DFT results

1. hydroxylated α-cristobalite SiO₂(101) (single silanols, 4.9 OH/nm²), band of the antisymmetric Mo-Cl stretch of Cl bonded to Mo (one mode per cell) at the reacting site after the step O-MoCl4* + H2O → O-MoCl3(OH)* + HCl (earlier: MoCl5 binds at O-H and loses Cl as HCl), simulation cell of 1.6 nm²: r²SCAN+rVV10 (remark: such values missed their lab check in r2SCAN+rVV10; the product may have lower forms; less sure, as it couples to atoms that were held) ω_harm 385 cm-1, harmonic frequency with H replaced by D 391 cm-1
2. otherwise H-covered Si(111), gain peak (mostly the Si-H stretch of SiH bonded to three Si) in the infrared difference spectrum (after less before, reacting groups only, field normal to the surface, 20 cm-1 line width) of the step GeH4(g) → GeH3* + H* (at two neighbouring top atoms (bare Si and bare Si)), 1.2 nm² cell: r²SCAN+rVV10 (remark: the product may have lower forms) ω_harm 2149 cm-1